First-principles data

PET-OMAD-S (machine-learned potential) predicts that HfTiO4 in C2/m, no. 12 (+1.5% uniaxial strain along [010]) has a mean atomic volume of 12.7 Å3/atom.
revPBE gives SnSi3C4 in Amm2, no. 38 (+4.5% uniaxial strain along [001]) a mean atomic volume of 12.3 Å3/atom.